We ran transition-state theory on rev-vdW-DF2//r2SCAN+rVV10 on the reaction SiH2Cl2 → SiH2Cl* + Cl* (dissociative adsorption) on adsorbate-free Al(111) (1.10 nm² cell) (remark: r2SCAN+rVV10 missed its lab check on barriers; a higher saddle may lie on the way; a lower path may exist) and found that its log10 of the rate constant of crossing the barrier in s⁻¹ (from the adsorbed state, 300 °C) is 2.8 and its log10 of the rate constant of crossing the barrier in s⁻¹ (from the adsorbed state, 400 °C) is 4.3.

We ran transition-state theory on r2SCAN+rVV10 on the reaction Ga-O-H* + ZnEt2 → Ga-O-ZnEt* + C2H6 (next cycle's ligand exchange; following O-H* + GaMe3 → O-GaMe2* + CH4 and then O-GaMe2* + H2O → O-GaMe(OH)* + CH4 and then O-GaMe(OH)* + H2O → O-Ga(OH)2* + CH4; the grafted Ga is bonded to one O and one OH of the surface) on α-cristobalite SiO₂(101) with a single-silanol density of 4.9 nm⁻² (1.63 nm² cell) (remark: this method missed its lab check on barriers; the starting surface has a lower form) and found that its log10 of the rate constant of crossing the barrier in s⁻¹ (from the adsorbed state, 300 °C) is 5.6 and its log10 of the rate constant of crossing the barrier in s⁻¹ (from the adsorbed state, 400 °C) is 6.7.

We ran transition-state theory on r2SCAN+rVV10 on the ligand transfer F* + Al(CH3)3 → CH3* + AlF(CH3)2, which hands CH3 to a top Sc atom (originally bonded to 6 F) on ScF3(100) at its sixfold site (1.62 nm² cell) (remark: this method missed its lab check on barriers; a higher saddle may lie on the way; a lower path may exist; the products lie above the transition state) and found that its log10 of the rate constant of crossing the barrier in s⁻¹ (from the adsorbed state, 150 °C) is 5.9, its log10 of the rate constant of crossing the barrier in s⁻¹ (from the adsorbed state, 250 °C) is 7.0 and its log10 of the rate constant of crossing the barrier in s⁻¹ (from the adsorbed state, 350 °C) is 7.8.

When the etch step (*Ge)GeF3 → *GeF + GeF2(g) (GeF2 leaving; once the site has reacted with 2 HF) on slab of Ge(110) whose top-layer atoms are each capped with one H (1.36 nm² cell) is calculated with transition-state theory on rev-vdW-DF2//r2SCAN+rVV10 (remark: r2SCAN+rVV10 missed its lab check on barriers), the log10 of the rate constant of crossing the barrier in s⁻¹ (25 °C) is 6.1, the log10 of the rate constant of crossing the barrier in s⁻¹ (250 °C) is 9.2 and the log10 of the rate constant of crossing the barrier in s⁻¹ (600 °C) is 10.9.

We ran transition-state theory on r2SCAN+rVV10 on the etch step (*N)TiF3 + HCl(g) → *NH + TiClF3(g) (HCl breaking the last Ti-N back bond; once the site has reacted with 2 HF; Ti in place of the reacting Si atom; the site also has a dative bond to *NH; the site also has a dative bond to *NH2) on β-phase Si₃N₄ (0001) surface functionalized with NH₂ at 6.0 groups/nm² and NH at 6.0 groups/nm² (1.50 nm² cell) (remark: this method missed its lab check on barriers; a higher saddle may lie on the way; a lower path may exist; a proton is already shared or passed in the adsorbed state; the reference surface relaxed to a lower form) and found that its log10 of the rate constant of crossing the barrier in s⁻¹ (from the adsorbed state, 25 °C) is -55.0, its log10 of the rate constant of crossing the barrier in s⁻¹ (from the adsorbed state, 250 °C) is -25.6 and its log10 of the rate constant of crossing the barrier in s⁻¹ (from the adsorbed state, 600 °C) is -9.9.

We ran transition-state theory on RPBE//r2SCAN+rVV10 on the etch step *Ru + *F → RuF(g) (the Ru is an adatom, and takes F from the terrace) on F-covered RuAl(110) (1.0 F/nm² on the terrace) (1.00 nm² cell) (remark: not checked against measurements; its electronic state is in doubt; r2SCAN+rVV10's magnetism here may be an artefact; the products lie above the transition state) and found that its log10 of the rate constant of crossing the barrier in s⁻¹ (25 °C) is 11.1, its log10 of the rate constant of crossing the barrier in s⁻¹ (250 °C) is 11.7 and its log10 of the rate constant of crossing the barrier in s⁻¹ (600 °C) is 12.0.

We ran transition-state theory on RPBE//r2SCAN+rVV10 on the reaction BCl3 → BCl2* + Cl* (dissociative adsorption) on clean m-HfO₂(1̄11) (1.31 nm² cell) (remark: r2SCAN+rVV10 missed its lab check on barriers) and found that its log10 of the rate constant of crossing the barrier in s⁻¹ (from the adsorbed state, 100 °C) is 11.6, its log10 of the rate constant of crossing the barrier in s⁻¹ (from the adsorbed state, 200 °C) is 11.9, its log10 of the rate constant of crossing the barrier in s⁻¹ (from the adsorbed state, 300 °C) is 12.1 and its log10 of the rate constant of crossing the barrier in s⁻¹ (from the adsorbed state, 400 °C) is 12.2.

When the reaction NH3(g) + C2H5* → NH2* + C2H6(g) (exchange with a surface group; the molecule's H atom bonds to the surface group's C atom, and the rest of the molecule stays on the surface) at a surface Al atom on H-passivated AlN(0001), except at the reaction site (H on three top atoms in four, a neighbouring Al bears H, 1.00 nm² cell) is calculated with transition-state theory on RPBE//r2SCAN+rVV10 (remark: not checked against measurements; a higher saddle may lie on the way; the barrier may be largely the molecule's release from another site), the log10 of the rate constant of crossing the barrier in s⁻¹ (from the adsorbed state, 1100 °C) is 9.0, the log10 of the rate constant of crossing the barrier in s⁻¹ (from the adsorbed state, 1350 °C) is 9.7 and the log10 of the rate constant of crossing the barrier in s⁻¹ (from the adsorbed state, 1600 °C) is 10.1.

We ran transition-state theory on RPBE//r2SCAN+rVV10 on the reaction AsH3(g) → AsH2* + H* (dissociative adsorption; AsH2 goes to the Ge atom and H to the P atom) at the two atoms of one dimer (bare Ge and bare P) on bare Ge(001)-2×1 surface (2.56 nm² cell) (remark: r2SCAN+rVV10 missed its lab check on barriers; the adsorbed state is at another site) and found that its log10 of the rate constant of crossing the barrier in s⁻¹ (from the adsorbed state, 300 °C) is 6.0, its log10 of the rate constant of crossing the barrier in s⁻¹ (from the adsorbed state, 400 °C) is 7.0 and its log10 of the rate constant of crossing the barrier in s⁻¹ (from the adsorbed state, 500 °C) is 7.7.

We ran transition-state theory on RPBE//r2SCAN+rVV10 on the reaction BH3(g) → BH2* + H* (dissociative adsorption) at two bonded surface atoms (bare C and bare C) on otherwise hydrogen-terminated diamond(110) (1.07 nm² cell) (remark: r2SCAN+rVV10 missed its lab check on barriers) and found that its log10 of the rate constant of crossing the barrier in s⁻¹ (from the adsorbed state, 700 °C) is 11.8, its log10 of the rate constant of crossing the barrier in s⁻¹ (from the adsorbed state, 900 °C) is 12.0 and its log10 of the rate constant of crossing the barrier in s⁻¹ (from the adsorbed state, 1100 °C) is 12.1.

When the etch step (*Ge)(*Si)GeCl2 + Cl(g) → (*Ge)GeCl3 + *Si• (Cl• breaking the Ge-Si back bond, from the Ge side; once the site has reacted with 1 Cl2) on Si0.5Ge0.5(100)-(2×1), with one Cl on each dimer atom (at a site where one Ge atom starts bonded to Cl at 2.18, Cl at 2.27, Si at 2.44, Ge at 2.53 Å, 1.22 nm² cell) is calculated with transition-state theory on rev-vdW-DF2//r2SCAN+rVV10 (remark: r2SCAN+rVV10 missed its lab check on barriers; includes the strain of a crowded layer; one random arrangement of the alloy; semilocal DFT tends to lower or remove radicals' barriers; the path was followed in a higher electronic state; the saddle may be that of another motion), the log10 of the rate constant of crossing the barrier in s⁻¹ (from the adsorbed state, 25 °C) is 6.4, the log10 of the rate constant of crossing the barrier in s⁻¹ (from the adsorbed state, 250 °C) is 8.9 and the log10 of the rate constant of crossing the barrier in s⁻¹ (from the adsorbed state, 600 °C) is 10.3.

We ran transition-state theory on rev-vdW-DF2//r2SCAN+rVV10 on the reaction O-H* + TiF4 → O-TiF3* + HF (first ligand exchange) on hydroxylated Al₂O₃(0001) of the α phase, with 15.3 bridging OH groups per nm² (1.37 nm² cell) (remark: r2SCAN+rVV10 missed its lab check on barriers) and found that its log10 of the rate constant of crossing the barrier in s⁻¹ (from the adsorbed state, 100 °C) is 9.2, its log10 of the rate constant of crossing the barrier in s⁻¹ (from the adsorbed state, 200 °C) is 9.9, its log10 of the rate constant of crossing the barrier in s⁻¹ (from the adsorbed state, 300 °C) is 10.4 and its log10 of the rate constant of crossing the barrier in s⁻¹ (from the adsorbed state, 400 °C) is 10.7.

When the ligand transfer O* + SiF4 → O-SiF3* + F*, which hands F to a top Y atom (originally bonded to 5 O) on adsorbate-free Y₂O₃(111) (bixbyite) (1.94 nm² cell) is calculated with transition-state theory on HSE06-D3(BJ)//r2SCAN+rVV10 (remark: not checked against measurements; the barrier may be largely the molecule's release from another site; the ligand ends on another atom), the log10 of the rate constant of crossing the barrier in s⁻¹ (from the adsorbed state, 150 °C) is 9.5, the log10 of the rate constant of crossing the barrier in s⁻¹ (from the adsorbed state, 250 °C) is 10.3 and the log10 of the rate constant of crossing the barrier in s⁻¹ (from the adsorbed state, 350 °C) is 10.8.

We ran transition-state theory on r2SCAN+rVV10 on the reaction O-H* + ZnEt2 → O-ZnEt* + C2H6 (first ligand exchange) on hydroxylated MgO(111), with 13.1 bridging OH per nm² (0.91 nm² cell) (remark: this method missed its lab check on barriers) and found that its log10 of the rate constant of crossing the barrier in s⁻¹ (from the adsorbed state, 100 °C) is 4.9, its log10 of the rate constant of crossing the barrier in s⁻¹ (from the adsorbed state, 200 °C) is 6.5, its log10 of the rate constant of crossing the barrier in s⁻¹ (from the adsorbed state, 300 °C) is 7.6 and its log10 of the rate constant of crossing the barrier in s⁻¹ (from the adsorbed state, 400 °C) is 8.4.

When the ligand transfer F* + SiH2Cl2 → Cl* + SiH2FCl, which hands Cl to a top Ga atom (originally bonded to 3 F and 2 O) on fluorinated β-Ga₂O₃(010), θ(F) = 11.6 nm⁻² (1.37 nm² cell) is calculated with transition-state theory on r2SCAN+rVV10 (remark: this method missed its lab check on barriers; a lower path may exist; the surface is metastable, as it has a lower form), the log10 of the rate constant of crossing the barrier in s⁻¹ (from the adsorbed state, 150 °C) is 11.6, the log10 of the rate constant of crossing the barrier in s⁻¹ (from the adsorbed state, 250 °C) is 11.8 and the log10 of the rate constant of crossing the barrier in s⁻¹ (from the adsorbed state, 350 °C) is 12.0.

We ran transition-state theory on HSE06-D3(BJ)//r2SCAN+rVV10 with a ωB97M-V cluster correction on the reaction Si-H* + Zr(NMe2)4 → Si-NMe2* + ZrH(NMe2)3 (ligand's swap with surface hydrogen) on Si(100)-(2×1):H (one H per dimer atom) (1.18 nm² cell) (remark: not checked against measurements; the products lie above the transition state) and found that its log10 of the rate constant of crossing the barrier in s⁻¹ (from the adsorbed state, 100 °C) is 3.3, its log10 of the rate constant of crossing the barrier in s⁻¹ (from the adsorbed state, 200 °C) is 5.2, its log10 of the rate constant of crossing the barrier in s⁻¹ (from the adsorbed state, 300 °C) is 6.4 and its log10 of the rate constant of crossing the barrier in s⁻¹ (from the adsorbed state, 400 °C) is 7.3.

When the reaction OH* + aniline → NHPh* + H2O (surface group's replacement) on a-InGaZnO₄ surface with an areal OH density of 6.9 × 10¹⁴ cm⁻² (1.16 nm² cell) is calculated with transition-state theory on rev-vdW-DF2//r2SCAN+rVV10 (remark: not checked against measurements; a higher saddle may lie on the way; one patch of a glass that a learned potential made; the barrier may be largely the molecule's release from another site; the products lie above the transition state), the log10 of the rate constant of crossing the barrier in s⁻¹ (from the adsorbed state, 400 °C) is 9.0.

We ran transition-state theory on HSE06-D3(BJ)//r2SCAN+rVV10 on the reaction Br* + H* → HBr(g) (recombinative desorption) at facing atoms of two dimer rows (Ge-Br and Sn-H) on otherwise uncovered germanium (001) surface with 2×1 periodicity (2.56 nm² cell) (remark: r2SCAN+rVV10 missed its lab check on barriers; the products lie above the transition state) and found that its log10 of the rate constant of crossing the barrier in s⁻¹ (300 °C) is 4.6, its log10 of the rate constant of crossing the barrier in s⁻¹ (400 °C) is 5.8 and its log10 of the rate constant of crossing the barrier in s⁻¹ (500 °C) is 6.7.

We ran transition-state theory on rev-vdW-DF2//r2SCAN+rVV10 on the reaction PH2* → PH* + H* (decomposition of an adsorbed fragment; the group's H moves to a surface Sb atom that is three or more bonds from its site, and its P atom bonds to a surface Ga atom that is two bonds from its site) at two bonded surface atoms (Ga-PH2 and Sb-H) on otherwise uncovered (110) surface of GaSb (1.58 nm² cell) (remark: r2SCAN+rVV10 missed its lab check on barriers; the surface rearranged as it relaxed) and found that its log10 of the rate constant of crossing the barrier in s⁻¹ (400 °C) is 0.8, its log10 of the rate constant of crossing the barrier in s⁻¹ (550 °C) is 2.8 and its log10 of the rate constant of crossing the barrier in s⁻¹ (700 °C) is 4.2.

We ran transition-state theory on r2SCAN+rVV10 on the etch step CH3F(g) → CH3 (on 3 Ti) + F (on 3 Ti) (CH3F breaking its C-F bond) on clean titanium-terminated TiN(111) surface (0.93 nm² cell) (remark: not checked against measurements; its electronic state is in doubt; r2SCAN+rVV10's magnetism here may be an artefact) and found that its log10 of the rate constant of crossing the barrier in s⁻¹ (from the adsorbed state, 25 °C) is 9.3, its log10 of the rate constant of crossing the barrier in s⁻¹ (from the adsorbed state, 250 °C) is 10.9 and its log10 of the rate constant of crossing the barrier in s⁻¹ (from the adsorbed state, 600 °C) is 11.8.

When the ligand transfer F* + AlCl(CH3)2 → CH3* + AlFCl(CH3), which hands CH3 to a top Ba atom (originally bonded to 7 F) on BaF₂(111) slab (1.48 nm² cell) is calculated with transition-state theory on HSE06-D3(BJ)//r2SCAN+rVV10 (remark: r2SCAN+rVV10 missed its lab check on barriers; a higher saddle may lie on the way; a lower path may exist; the products lie above the transition state), the log10 of the rate constant of crossing the barrier in s⁻¹ (from the adsorbed state, 150 °C) is -20.5, the log10 of the rate constant of crossing the barrier in s⁻¹ (from the adsorbed state, 250 °C) is -14.1 and the log10 of the rate constant of crossing the barrier in s⁻¹ (from the adsorbed state, 350 °C) is -9.7.

We ran transition-state theory on RPBE//r2SCAN+rVV10 on the reaction C2H5* → H* + C2H4(g) (β-hydride elimination; the group's β H atom goes to a surface N atom that is three or more bonds from its site) at two bonded surface atoms (In-C2H5 and N-H) on otherwise uncovered (101̄0) surface of InN (1.61 nm² cell) (remark: not checked against measurements) and found that its log10 of the rate constant of crossing the barrier in s⁻¹ (400 °C) is 6.8, its log10 of the rate constant of crossing the barrier in s⁻¹ (550 °C) is 8.1 and its log10 of the rate constant of crossing the barrier in s⁻¹ (700 °C) is 8.9.

We ran transition-state theory on r2SCAN+rVV10 on the etch step *Zr + *NH2 + HF(g) → *Zr-F + NH3(g) (HF turning NH2 into NH3; once the site has reacted with 2 HF) on unpassivated ZrN(100) surface (1.36 nm² cell) (remark: not checked against measurements; the products lie above the transition state) and found that its log10 of the rate constant of crossing the barrier in s⁻¹ (from the adsorbed state, 25 °C) is 7.6, its log10 of the rate constant of crossing the barrier in s⁻¹ (from the adsorbed state, 250 °C) is 10.2 and its log10 of the rate constant of crossing the barrier in s⁻¹ (from the adsorbed state, 600 °C) is 11.6.

When the reaction AsH2C(CH3)3(g) → AsHC(CH3)3* + H* (dissociative adsorption; AsHC(CH3)3 goes to the In atom and H to the Sb atom) at two bonded surface atoms (bare In and bare Sb) on bare InSb(110) surface (1.80 nm² cell) is calculated with transition-state theory on r2SCAN+rVV10 (remark: this method missed its lab check on barriers), the log10 of the rate constant of crossing the barrier in s⁻¹ (from the adsorbed state, 300 °C) is 1.9, the log10 of the rate constant of crossing the barrier in s⁻¹ (from the adsorbed state, 400 °C) is 3.5 and the log10 of the rate constant of crossing the barrier in s⁻¹ (from the adsorbed state, 500 °C) is 4.7.

When the reaction C2H5* + H* → C2H6(g) (recombinative desorption) at two bonded surface atoms (Ga-C2H5 and As-H) on otherwise uncovered (110) surface of GaAs (1.35 nm² cell) is calculated with transition-state theory on HSE06-D3(BJ)//r2SCAN+rVV10 (remark: r2SCAN+rVV10 missed its lab check on barriers; a higher saddle may lie on the way), the log10 of the rate constant of crossing the barrier in s⁻¹ (400 °C) is 1.7, the log10 of the rate constant of crossing the barrier in s⁻¹ (550 °C) is 3.8 and the log10 of the rate constant of crossing the barrier in s⁻¹ (700 °C) is 5.2.

When the reaction In(CH3)2* + H* → InCH3* + CH4(g) (elimination from an adsorbed fragment; the group's CH3 leaves with the other site's H) at two bonded surface atoms (Ga-H and N-In(CH3)2) on otherwise uncovered (101̄0) surface of GaN (1.32 nm² cell) is calculated with transition-state theory on RPBE//r2SCAN+rVV10 (remark: not checked against measurements; the surface rearranged as it relaxed), the log10 of the rate constant of crossing the barrier in s⁻¹ (700 °C) is 2.9, the log10 of the rate constant of crossing the barrier in s⁻¹ (900 °C) is 4.7 and the log10 of the rate constant of crossing the barrier in s⁻¹ (1100 °C) is 6.0.

We ran transition-state theory on HSE06-D3(BJ)//r2SCAN+rVV10 on the reaction O-H* + WF6 → O-WF5* + HF (first ligand exchange) on wurtzite ZnO(101̄0), hydroxylated with 3.0 nm⁻² terminal OH, 3.0 nm⁻² bridging OH and 3.0 nm⁻² H₂O (1.34 nm² cell) (remark: r2SCAN+rVV10 missed its lab check on barriers; other bonds change too) and found that its log10 of the rate constant of crossing the barrier in s⁻¹ (from the adsorbed state, 100 °C) is -1.5, its log10 of the rate constant of crossing the barrier in s⁻¹ (from the adsorbed state, 200 °C) is 1.6, its log10 of the rate constant of crossing the barrier in s⁻¹ (from the adsorbed state, 300 °C) is 3.6 and its log10 of the rate constant of crossing the barrier in s⁻¹ (from the adsorbed state, 400 °C) is 5.0.

When the reaction O-H* + O-InMe(dmp)* → (O)2In(dmp)* + CH4 (later ligand exchange; following O-H* + InMe2(dmp) → O-InMe(dmp)* + CH4; the grafted In is bonded to one O and one OH of the surface; dmp = 3-dimethylaminopropyl) on hydroxylated cubic bixbyite In₂O₃(111) with 3.4 bridging OH groups per nm² (1.78 nm² cell) is calculated with transition-state theory on RPBE//r2SCAN+rVV10 (remark: r2SCAN+rVV10 missed its lab check on barriers; a lower path may exist; may be largely strain; this method's largest rise lies between other states), the log10 of the rate constant of crossing the barrier in s⁻¹ (100 °C) is -4.2, the log10 of the rate constant of crossing the barrier in s⁻¹ (200 °C) is -0.4, the log10 of the rate constant of crossing the barrier in s⁻¹ (300 °C) is 2.1 and the log10 of the rate constant of crossing the barrier in s⁻¹ (400 °C) is 3.8.